1. orthorhombic Zr$_2$Co$_2$Li in Immm: r²SCAN lattice parameter along the a axis 4.078 Å, b-axis length 5.265 Å, c-axis lattice parameter 7.257 Å, theoretical density 6.549 g/cm^3, nearest-neighbor distance averaged over all atoms 2.437 Å, smallest first-neighbour distance of zirconium 2.570 Å
2. tetragonal Ca$_2$Co$_6$As$_5$ in I4/mmm: PBE lattice parameter along the a axis 3.913 Å, c-axis lattice parameter 26.54 Å